| Formula | Space group | Functional | Remark | Result |
|---|---|---|---|---|
| hexagonal Bi$_2$V$_3$S$_6$ | P6$_3$/mcm | r2SCAN | - | C$_{11}$ 112 GPa; C$_{12}$ 24.7 GPa; C$_{13}$ 16.8 GPa; C$_{33}$ 172 GPa; C$_{44}$ 9.4 GPa |
| monoclinic ordered RhGe$_{0.75}$Si$_{0.25}$ | Pm | r2SCAN | - | Rh 4d electron count per atom (filled states) 8.4; centre of gravity of the occupied Rh 4d states with respect to the Fermi energy -2.86 eV; Ge 4s electron count per atom (filled states) 1.4; centre of gravity of the occupied Ge 4s states with respect to the Fermi energy -9.07 eV; Ge 4p electron count per atom (filled states) 2.6; centre of gravity of the occupied Ge 4p states with respect to the Fermi energy -3.86 eV |
| rhombohedral ScBe$_3$As$_3$ | R-3 | r2SCAN | - | closest Be–As contact distance 2.27 Å; closest Sc–As contact distance 2.73 Å |
| β-BaZn2As2 | I4/mmm | r2SCAN | - | shear modulus of elasticity 27.6 GPa; Young's modulus 71.0 GPa; Poisson ratio 0.28; calculated density 6.02 g/cc; K 54.4 GPa; A^U 1.0 |
| Sr3Cr2MoO9 | P-3m1 | r2SCAN+U | - | density-of-states mass of conduction electrons 5.7 m_e; effective DOS N$_c$ (T = 300 K) 3.4e+20 cm⁻³; energy of the next same-spin conduction band above the lowest conduction band 0.08 eV; effective mass (holes) 4.0 m_e; valence band DOS mass 13 m_e; effective density of states at the valence band edge at 300 K 1.2e+21 cm⁻³ |
| rhombohedral Ba$_3$UZrS$_6$ | R-3c | r2SCAN+rVV10 | - | m$_n$* parallel to the (001) plane 2.5 m_e; electron effective mass m$_e$* along the c direction 0.67 m_e |
| Pd3Tl2S2 | R-3m | r2SCAN | - | plasma energy ħω_p 2.77 eV; rms electron group velocity at E$_F$ 3.54 ×10⁵ m/s; resistivity–mean free path product (ρλ) 25.7 ×10⁻¹⁶ Ω m²; smallest intraband plasma frequency 2.60 eV; highest plasma frequency ω$_p$ in any direction 2.85 eV; product of bulk resistivity and mean free path (ρ$_{0λ}$) along the optimal axis 25.5 ×10⁻¹⁶ Ω m² |
| orthorhombic LiBa$_2$Ag$_4$Al$_5$ | Amm2 | r2SCAN | - | Ba 5p electron count per atom (filled states) 6.0; centre of gravity of the occupied Ba 5p states with respect to the Fermi energy -13.93 eV; Ag 4d electron count per atom (filled states) 9.8; centre of gravity of the occupied Ag 4d states with respect to the Fermi energy -5.39 eV; Al 3p electron count per atom (filled states) 2.7; centre of gravity of the occupied Al 3p states with respect to the Fermi energy -2.77 eV |
| Y3Ni2Ge7 | Cmmm | r2SCAN | - | Y 4d electron count per atom (filled states) 2.2; centre of gravity of the occupied Y 4d states with respect to the Fermi energy -3.07 eV; Ni 3d electron count per atom (filled states) 8.9; centre of gravity of the occupied Ni 3d states with respect to the Fermi energy -2.67 eV; Ge 4s electron count per atom (filled states) 1.4; centre of gravity of the occupied Ge 4s states with respect to the Fermi energy -8.83 eV |
| Ba7Bi2AsO2 | I4/mmm | r2SCAN+rVV10 | - | magnitude of the As quadrupole coupling constant 19.1 MHz; maximum arsenic nuclear quadrupole resonance (NQR) frequency 9.54 MHz; V$_{zz}$(O) 2.18 ×10²¹ V/m²; quadrupole asymmetry parameter for oxygen 0.00; magnitude of the O quadrupole coupling constant 1.35 MHz; maximum oxygen nuclear quadrupole resonance (NQR) frequency 0.404 MHz |
| monoclinic Cs$_2$AcNpSe$_4$ | P2/m | r2SCAN+rVV10 shifted to the HSE06 gap | - | n(0) 2.23; ε$_{inf}$ 4.96; real part of the complex refractive index at 589 nm 2.43; optical anisotropy Δn in the long-wavelength limit 0.179; birefringence at 589 nm 0.378; photon energy at which the direct absorption coefficient reaches 1 μm⁻¹ 1.96 eV |
| NbVW | Cmme | r2SCAN | - | plasma energy ħω_p 6.48 eV; rms electron group velocity at E$_F$ 5.30 ×10⁵ m/s; resistivity–mean free path product (ρλ) 6.80 ×10⁻¹⁶ Ω m²; smallest intraband plasma frequency 5.39 eV; highest plasma frequency ω$_p$ in any direction 7.58 eV; product of bulk resistivity and mean free path (ρ$_{0λ}$) along the optimal axis 4.99 ×10⁻¹⁶ Ω m² |
| cubic La$_2$ZnGa | Fm-3m | r2SCAN | - | imaginary part of the dielectric constant due to interband transitions at 0.5 eV 54; imaginary part of the dielectric constant due to interband transitions at 0.75 eV 38; imaginary part of the dielectric constant due to interband transitions at 1 eV 39; imaginary part of the dielectric constant due to interband transitions at 1.25 eV 41; imaginary part of the dielectric constant due to interband transitions at 1.5 eV 34; imaginary part of the dielectric constant due to interband transitions at 2 eV 24 |
| monoclinic BiInAl$_2$S$_6$ | C2/c | r2SCAN shifted to the HSE06 gap | - | n(0) 2.58; ε$_{inf}$ 6.66; real part of the complex refractive index at 589 nm 2.79; optical anisotropy Δn in the long-wavelength limit 0.084; birefringence at 589 nm 0.122; photon energy at which the direct absorption coefficient reaches 1 μm⁻¹ 2.64 eV |
| trigonal TbYCu$_2$O$_4$ | P-3m1 | r2SCAN shifted to the HSE06 gap | 4f levels left out | photon energy at which the direct absorption coefficient reaches 1 μm⁻¹ 4.03 eV; calculated onset energy in excess of the band gap E$_g$ 0.11 eV; photon energy at which the direct absorption coefficient reaches 10 μm⁻¹ 4.08 eV; direct-transition absorption coefficient α(589 nm) 0.00 per μm; ideal solar cell efficiency for a 0.5 μm thick absorber with direct absorption only 0.0 % |
| cubic HfZrMoPd | F-43m | r2SCAN | - | plasma energy ħω_p 3.69 eV; rms electron group velocity at E$_F$ 4.81 ×10⁵ m/s; resistivity–mean free path product (ρλ) 18.1 ×10⁻¹⁶ Ω m² |